At the r2SCAN level, the O-terminated diamond(111)–V$_{2}$Ga$_{5}$ interface shows an interfacial energy σ of -3.97 J/m².

At the r2SCAN level, the β-Ga$_{2}$O$_{3}$($\bar{2}$01)–Hf$_{4}$CuSi$_{4}$ interface shows an interfacial energy σ of -1.98 J/m².